crystal, symmetry, case, theory, remark, result
substitutional W on an Zn site with added H near the amorphous HfO2/amorphous InGaZn4O7 interface, -, "z = 0.3 Å into amorphous HfO2, with z = 0 at interface 1", HSE06, one site in one model; includes a wider rearrangement of the stack; the passivant doesn't stay bonded at the defect; not checked against measurements, "reaction energy for defect passivation using H2 molecules as source or sink of atoms, Fermi level at the middle of the amorphous InGaZn4O7 band gap (exothermic negative) -1.34 eV"
non-crystalline Si3N4 with surface concentrations [NH2] = 4.3 nm⁻² and [NH] = 4.3 nm⁻², -, "etch step (*N)2(*NH)SiF + HCl(g) → (*N)2SiClF···*NH2 (HCl adding across the Si-N back bond (to *NH)), reacting Si (pre-reaction bonds Si–F 1.61, Si–N 1.70/1.78/1.82 Å), 1.16 nm² slab cell", r²SCAN+rVV10, "not checked against measurements; its edge-sharing tetrahedra may be unusually reactive; one patch of a glass that a learned potential made; one site of one small amorphous model; other bonds change too; the surface is metastable, as it has a lower form", E(product) − E(separated reactants) -2.36 eV
interstitial H in amorphous In-Si-Zn oxide (In:Si:Zn = 3:1:2), -, "145-atom sample no. 4, Fermi level at the conduction band minimum, against ½H2", HSE06 (relaxed in HSE06), a learned potential made the glass; not checked against measurements; includes a lasting rearrangement of the glass, lowest formation energy over all sites for a hydroxyl next to two trapped electrons at charge -1 0.01 eV
monoclinic HfO2, P21/c, "Si on Hf's site next to Y on Hf's site, charge 0, spin 1/2, about C1 symmetry, nucleus: Y with 7 O at 2.14 to 2.77 Å, part of the defect, 4.58 Å from the atom with the most spin", PBEsol on HSE06 geometries, "a lower, rearranged state exists; the isotropic part lacks core polarization", ⁸⁹Y isotropic hyperfine coupling constant -3.41 MHz; ⁸⁹Y dipolar hyperfine coupling constant T (A∥ = A_iso + 2T) -0.88 MHz
amorphous indium gallium oxide with an atomic In:Ga ratio of 1:1, -, "O atom (of a hydroxyl; neighbours In at 2.12 Å (which has 6 O), In at 2.12 Å (5 O), In at 2.64 Å (6 O); H at 0.972 Å; 0.97 Å from the defect) at two interstitial H from a split H2 (charge 0; as one H on metal and a hydroxyl; the metals nearest to either H are In at 1.8 Å, Ga at 2.3 Å, In at 2.7 Å, In at 2.7 Å and In at 2.8 Å)", r²SCAN, not checked against measurements; a learned potential made the glass; with the core hole its sign may differ, initial-state ΔBE(O 1s) vs. the O mean in the defect-free film 0.63 eV; initial-state ΔBE(O 1s) vs. the same atom without the defect 1.40 eV
amorphous Ga-Zn oxide (Ga:Zn = 5:1), -, "O atom (bonded to 3 Ga; 3.36 Å from the defect) at an O vacancy with one H 2.9 Å away (charge -1; as H on metal; the missing O was bonded to 3 Ga; the metals nearest to the vacant site are Ga at 1.6 Å, Ga at 1.6 Å, Ga at 2.1 Å, Ga at 3.4 Å and Ga at 3.4 Å)", LAK on r²SCAN geometries, such values missed their lab check; a learned potential made the glass; metals trap two of the electrons, ¹⁷O quadrupolar coupling constant C_Q 4.58 MHz
cubic Si, Fd-3m, "interstitial He at the perfect 60° dislocation, Burgers vector 1/2⟨110⟩, line along ⟨110⟩, glide plane (111), core structure: glide set, with a 5/7 ring and its core atoms paired along the line, one defect per 15.4 Å of line", r²SCAN, this method missed its lab check, "dislocation binding energy for a Fermi level 0.21 eV above the valence band maximum, positive if attractive 0.80 eV; dislocation binding energy for a Fermi level 0.34 eV above the valence band maximum, positive if attractive 0.80 eV"
reaction of SiBr4 with SiH2Cl2 to form SiHCl2SiBr3 and HBr in the gas phase, -, -, transition-state theory with Eckart tunneling on ωB97M-V//ωB97X-D3(BJ), not checked against measurements, base-10 logarithm of the high-pressure-limit probability of reaction per collision at 100 °C -42.0; base-10 logarithm of the high-pressure-limit probability of reaction per collision at 200 °C -34.2; base-10 logarithm of the high-pressure-limit probability of reaction per collision at 300 °C -29.0; base-10 logarithm of the high-pressure-limit probability of reaction per collision at 400 °C -25.4
6-cation-layer rutile (P42/mnm) SnO2(100) slab in vacuum, -, "2×1 supercell, 3 HF adsorbed on each surface per 30 Å² cell", r²SCAN+rVV10, not checked against measurements; some molecules are loosely bound and turn easily; sensitive to the arrangement of H; the k-mesh can miss a band edge, "mean electron affinity χ of the two faces, referenced to the bulk conduction band minimum 7.00 eV"
InP, -, "carbon replacing phosphorus complexed with carbon replacing phosphorus (C_P–C_P), in the q = +2 charge state", r²SCAN, "such values missed their lab check, which had only other elements; one k-point can split like atoms by about 0.3 eV", "initial-state ΔBE(In 3d) vs. defect-free crystal (single atom at r = 4.6 Å from defect center) 0.80 eV; initial-state chemical shift of the P 2p binding energy with respect to the defect-free host, averaged over 2 atoms located 5.1 Å from the center of the defect 0.49 eV; initial-state ΔBE(P 2p) vs. defect-free crystal (single atom at r = 5.8 Å from defect center) 0.34 eV"
clean GaP(110), -, "reaction SbH3(g) → SbH2* + H* (dissociative adsorption; SbH2 goes to the Ga atom and H to the P atom) at two bonded surface atoms (bare Ga and bare P), 1.25 nm² cell", HSE06-D3(BJ)//r²SCAN+rVV10, r2SCAN+rVV10 missed its lab check on barriers, barrier height ΔE‡ referenced to the adsorbed reactant state 1.08 eV; transition state energy ETS referenced to the non-interacting reactants 0.13 eV; reverse barrier 1.50 eV
"rearranged form of fluorinated β-Ga2O3(010), with terminal F and bridging F, after replacing 0.7 O per nm² by 2 F each", -, "reaction O(surface) + 2 HF(g) → 2 F(surface) + H2O(g), 1.37 nm² cell", HSE06//r²SCAN+rVV10, "not checked against measurements; a rebuilt layer, which a real surface needn't reach", mean energy of reaction for building up this coverage from zero -0.72 eV
"slab model of the antipolar orthorhombic Pbca Hf0.5Zr0.5O2 (001) surface (free-standing, 6 cation layers)", -, "10.0 × 5.2 × 5.1 Å indexing cell, Hf,Zr alternating planes, bare, 2 Gd_Hf with 1 V_O per 53 Å² cell, surface-cation-layer dopants", r²SCAN+rVV10, not checked against measurements; includes a lasting rearrangement of the host, "layer-resolved mean bond-vector change on doping, cation layer 1 from the dopant side 0.75 Å; layer-resolved mean bond-vector change on doping, cation layer 2 from the dopant side 0.34 Å; layer-resolved mean bond-vector change on doping, cation layer 3 from the dopant side 0.13 Å; layer-resolved mean bond-vector change on doping, cation layer 4 from the dopant side 0.03 Å; layer-resolved mean bond-vector change on doping, cation layer 5 from the dopant side 0.02 Å; layer-resolved mean bond-vector change on doping, cation layer 6 from the dopant side 0.01 Å"
gas-phase abstraction Co(EtCp)2 + H → Co(cyclo[C(CHCH3)CHCHCHCH])(EtCp) + H2, -, -, PBE0-D3(BJ)//ωB97X-D3(BJ), the same calculation in ωB97M-V missed its lab check on activation energies, activation enthalpy ΔH‡ at 298 K for the triplet pathway from isolated reactants -1.0 kJ mol⁻¹
cubic CoSi2, Fm-3m, "randomly placed interstitial C atoms, 12.1 per 100 lattice sites, begun on the site that a DFT search chose, begun with parallel moments", LDA on PBEsol geometries, the interstitials may not be on their most stable site; many defects may have changed form on relaxing; some light atoms bonded to each other; not fully relaxed, DOS at EF 0.28 states/(eV atom)
atomic N adsorbed on α-cristobalite SiO2(101) with 4.9 Cl per nm², -, coverage 0.61 per nm², ωB97M-V//r²SCAN+rVV10, "not checked against measurements; at best metastable, as a reacted form is lower in r2SCAN+rVV10", "adsorption energy, defined as E(adsorbate/surface) − E(surface) − E(free adsorbate) -0.11 eV; adsorption energy relative to ½ N2 4.90 eV"